DFT results

| compound | symmetry | theory | remark | excess enthalpy over a mechanical mixture of P-43m Rb4GeS4 and P-43m Rb4SnS4 [meV/atom] |
|---|---|---|---|---|
| Rb8SnGeS8 | F-43m | PBE | doubtful: it includes the strain energy of another functional's geometry | 2.405 |